With r2SCAN+U, we obtain for CaIrO3-type Fe2O3 a theoretical Kane parameter Ep for the transition across the lowest direct bandgap of 0.25 eV, a theoretical optical absorption edge minus bandgap of 0.47 eV, a birefringence value (Δn) at λ = 589 nm of 0.573 and a n(589 nm) of 3.39. As measured, Fe2O3 (R-3c) has a refractive index of 3 (approximate). As measured, Fe2O3 (hematite, R-3c) has a size of the birefringence of 0.28 (at 589 nm, uniaxial negative).
Calculations on aluminum niobium oxide (Al3NbO6) [P63/mmc] with r2SCAN+rVV10 yield a theoretical Kane parameter Ep for the transition across the lowest direct bandgap of 2.15 eV.
Calculations on GeSi2O6 [C2] (gap: G0W0, wavelength: 589, thickness: 500) with DFT-r2SCAN yield a theoretical Kane parameter Ep for the transition across the lowest direct bandgap of 0.05 eV.
With DFT-r2SCAN, we obtain for barium lutetium oxide (Ba3Lu4O9) [R32] a theoretical Kane parameter Ep for the transition across the lowest direct bandgap of 1.03 eV.
With DFT-r2SCAN, we obtain for Ca5In2P6 [Pbam] (gap: G0W0, wavelength: 589, thickness: 50) a theoretical Kane parameter Ep for the transition across the lowest direct bandgap of 0.00 eV.
With r2SCAN+U, we obtain for β-MnO2 [P42/mnm] (gap: HSE06, wavelength: 589, thickness: 500) a theoretical Kane parameter Ep for the transition across the lowest direct bandgap of 0.00 eV.
With r2SCAN+U, we obtain for samarium copper oxide (SmCuO3) [Pnma] (remark: 4f levels left out) a theoretical Kane parameter Ep for the transition across the lowest direct bandgap of 0.00 eV, a theoretical optical absorption edge minus bandgap of 0.28 eV, a birefringence value (Δn) at λ = 589 nm of 1.019 and a n(589 nm) of 2.69.
With DFT-r2SCAN, we obtain for LaSb3Te7Se2 [R3m] a theoretical Kane parameter Ep for the transition across the lowest direct bandgap of 0.43 eV.
Calculations on Na2Cu2SeS [Pmmn] with r2SCAN+rVV10 yield a theoretical Kane parameter Ep for the transition across the lowest direct bandgap of 3.56 eV.
Calculations on luzonite-type In0.25Ga0.75P [P-43m] with DFT-r2SCAN yield a theoretical Kane parameter Ep for the transition across the lowest direct bandgap of 7.20 eV.
With DFT-r2SCAN, we obtain for alpha-Hg2MoO4 [C2/c] a theoretical Kane parameter Ep for the transition across the lowest direct bandgap of 1.99 eV.
Calculations on InGaO3 II (gap: HSE06, wavelength: 589, thickness: 500) with DFT-r2SCAN yield a theoretical Kane parameter Ep for the transition across the lowest direct bandgap of 3.12 eV.